Calculated properties

Task: estimate the rev-vdW-DF2 result for the reaction RuCp2(g) + 25 O3(g) → Ru(s) + 10 CO2(g) + 25 O2(g) + 5 H2O(g) (remark: this method missed its lab check, putting depositions too far uphill).
Answer: electronic reaction energy -85.58 eV, reaction free energy with each gas at 1 bar (200 °C) -94.83 eV, reaction free energy with each gas at 1 bar (300 °C) -96.87 eV and reaction free energy with each gas at 1 bar (400 °C) -98.85 eV

Q: What does ωB97X-D3(BJ) give for the gas-phase silylation Al(CH3)3 + SiH2Cl2 → Al(SiHCl2)(CH3)2 + CH4?
A: The Al-Si distance (new bond in the first product) is 2.44 Å, the Al-Si Mayer bond order (new bond in the first product) is 0.80, the Hirshfeld charge on the Al in the first product is 0.51 e, the H-C distance (new bond in the second product) is 1.10 Å and the H-C Mayer bond order (new bond in the second product) is 1.00.